DFT results

crystal	system	theory	remark	closest S-Ta separation at the solute atom [angstrom]	closest S-Al separation at the solute atom [angstrom]	closest S-N separation at the solute atom [angstrom]	S solute Voronoi volume [Å3]
S on an Al site at the Al-terminated θ-CuAl2(001)/Ta-terminated WC-type TaN(0001) coincidence interface	optimal segregation site, A = 1.08 nm² per solute, coincidence lattice of 3:15 surface meshes, azimuthal rotation 15°, TaN strained by 0.1% and -3.7%	r²SCAN	an idealized interface, with no sites tried inside the TaN	2.42	2.89	3.23	17.4